PBEsol predicts that B2 LaIn has a volume of 29.5 Å³ per atom. TPSS predicts that Cs₃RbOBr₂ (Immm) has a computed band gap of 1.05 eV. vdW-DF-cx gives W₂Fe₆SiGe₃ (I4mm) a density of states within about 0.4 eV of the Fermi level of 0.677 states/eV per atom. PBEsol predicts that SnSiP2 (I-42d) has a formation energy of 0.01 eV per atom.